gaseous OF (name: oxygen monofluoride) was studied in binary-encounter-Bethe (BEB) theory on G0W0 levels//ωB97X-D3(BJ) (remark: not checked against measurements), where its total electron impact ionisation cross-section at 200 eV equals 2.58 Å², its total electron impact ionisation cross-section at 500 eV equals 1.72 Å² and its total electron impact ionisation cross-section at 1000 eV equals 1.10 Å².
Within binary-encounter-Bethe (BEB) theory on G0W0 levels//ωB97X-D3(BJ), gaseous Si(nPr)F3 (name: trifluoro(propyl)silane) (remark: not checked against measurements) is found to have a total electron impact ionisation cross-section at 200 eV of 11.6 Å², a total electron impact ionisation cross-section at 500 eV of 7.20 Å² and a total electron impact ionisation cross-section at 1000 eV of 4.46 Å².
gaseous BH3(CO) (name: carbonyltrihydridoboron) was studied in binary-encounter-Bethe (BEB) theory on G0W0 levels//ωB97X-D3(BJ) (remark: not checked against measurements), where its total electron impact ionisation cross-section at 200 eV equals 4.75 Å², its total electron impact ionisation cross-section at 500 eV equals 2.84 Å² and its total electron impact ionisation cross-section at 1000 eV equals 1.74 Å².
Within binary-encounter-Bethe (BEB) theory on G0W0 levels//ωB97X-D3(BJ), gaseous (SiCl3)2O (name: hexachlorodisiloxane) (remark: not checked against measurements) is found to have a total electron impact ionisation cross-section at 200 eV of 19.2 Å², a total electron impact ionisation cross-section at 500 eV of 11.1 Å² and a total electron impact ionisation cross-section at 1000 eV of 6.65 Å².
gaseous TiHCl3 (name: trichlorohydridotitanium) was studied in binary-encounter-Bethe (BEB) theory on G0W0 levels//ωB97X-D3(BJ) (remark: not checked against measurements), where its total electron impact ionisation cross-section at 200 eV equals 10.4 Å², its total electron impact ionisation cross-section at 500 eV equals 6.01 Å² and its total electron impact ionisation cross-section at 1000 eV equals 3.63 Å².
gaseous BF3(NHMe2) (name: (dimethylamine)trifluoroboron) was studied in binary-encounter-Bethe (BEB) theory on G0W0 levels//ωB97X-D3(BJ) (remark: not checked against measurements), where its total electron impact ionisation cross-section at 200 eV equals 11.1 Å², its total electron impact ionisation cross-section at 500 eV equals 7.01 Å² and its total electron impact ionisation cross-section at 1000 eV equals 4.38 Å².